| compound | symmetry | theory | result |
|---|---|---|---|
| Os3Au/Ru(0001) at −1% strain, 150 °C, 100 Pa | - | PBE | lowest exchange energy with the second layer -0.32 eV; barrier of O + H 1.66 eV; barrier of OH + H 0.92 eV; log10 of the cleaning time in seconds 6.41 |
| BaErCuS<sub>3</sub> | Cmcm | r²SCAN | formation energy -2.0 eV per atom |
| NdIr<sub>4</sub>B<sub>4</sub> | P4<sub>2</sub>/n | r²SCAN | density 13.63 g/cm³; energy above competing phases -29 meV/atom; states at Fermi level 0.26 per eV per atom |
| K2ZnF4 | Fd-3m | r²SCAN | density 3.00 g/cm³; energy above competing phases 118 meV/atom; cohesive energy 3.71 eV/atom |